Simulation summary

scheelite-type KTcO₄ (I4₁/a, No. 88) was studied in r2SCAN meta-GGA, where its magnetic moment equals 0.00 μB/atom.